DFT results

- orthorhombic LuNiGeSi2 (space group Cmmm, no. 65): r2SCAN meta-GGA majority-minus-minority spin polarisation of the current 0.0 %, minimum plasma energy ħω_p over all directions 2.87 eV, max. eigenvalue of the ωp tensor 5.07 eV, ρλ product 20.4 10⁻¹⁶ Ω m², ρλ along the best axis 15.4 10⁻¹⁶ Ω m², ρ0λ along the worst transport axis 43.2 10⁻¹⁶ Ω m²
- D0a NbNi3: r2SCAN meta-GGA majority-minus-minority spin polarisation of the current 0.0 %, minimum plasma energy ħω_p over all directions 2.72 eV, max. eigenvalue of the ωp tensor 3.84 eV, ρλ product 13.6 10⁻¹⁶ Ω m², ρλ along the best axis 10.5 10⁻¹⁶ Ω m², ρ0λ along the worst transport axis 22.7 10⁻¹⁶ Ω m²